Computed values

clean W(110) surface, reaction [C4H7O]* + Ru(tmm)(CO)3 → [C4H7O]Ru(tmm)(CO)2* + CO (Ru(tmm)(CO)3 = tricarbonyl(trimethylenemethane)ruthenium) at a full inhibitor layer of butanal (bound by butanal → C4H7O* + ½ H2; 4.0 per nm²), less one molecule per cell,, 1.48 nm² supercell, gas pressure 10 Pa; transition-state theory on rev-vdW-DF2//r2SCAN+rVV10 (remark: not checked against measurements; from a constrained structure, not a true saddle; with estimated vibrations); log10 of the forward rate constant from the adsorbed state (s⁻¹) at 250 °C 4.6
amorphous Si3N4 with 4.3 NH2 and 4.3 NH per nm², reaction [C2H3O2]* + Mo(C6H6)2 → [C2H3O2]Mo(C6H6)* + C6H6 at a full inhibitor layer of acetic acid (bound by AcOH + NH2* → C2H3O2* + NH3; 4.3 per nm²), 1.16 nm² cell, gas at 10 Pa; transition-state theory on optB88-vdW//r2SCAN+rVV10 (remark: not checked against measurements; from a constrained structure, not a true saddle; its edge-sharing tetrahedra may be unusually reactive; one patch of a glass that a learned potential made; the slab has a lower form; the true top may be higher; with estimated vibrations); log10 of the forward rate constant from the adsorbed state (s⁻¹) at 250 °C 4.5
amorphous Al2O3 with 7.2 OH per nm², reaction O-H* + Ru(tmm)(CO)3 → O-Ru(CO)3(tmm·H)* (Ru(tmm)(CO)3 = tricarbonyl(trimethylenemethane)ruthenium) at a full inhibitor layer of butylphosphonic acid (bound by BuPO3H2 + OH* → PC4H10O3* + H2O; 5.4 per nm²), 1.11 nm² cell, gas at 10 Pa; transition-state theory on optB88-vdW//r2SCAN+rVV10 (remark: not checked against measurements; a structure isn't fully relaxed; from a constrained structure, not a true saddle; one patch of a glass that a learned potential made; the reference layer relaxed to a lower form; the slab has a lower form; with estimated vibrations); log10 of the forward rate constant from the adsorbed state (s⁻¹) at 250 °C -121.6
methyl-functionalized amorphous SiO2 (model of SiOCH) with 2.8 Si-CH3/nm² and 1.4 OH/nm², reaction [C2H3O2]* + MoO2Cl2 → Cl* + [C2H3O2]MoO2Cl at a full inhibitor layer of acetic acid (bound by AcOH + OH* → C2H3O2* + H2O; 0.7 per nm²), 1.45 nm² supercell, gas pressure 10 Pa; transition-state theory on HSE06-D3(BJ)//r2SCAN+rVV10 (remark: not checked against measurements; an unconfirmed saddle; one patch of a glass that a learned potential made; the slab may have a lower form; with estimated vibrations); log10 of the forward rate constant from the adsorbed state (s⁻¹) at 400 °C 2.4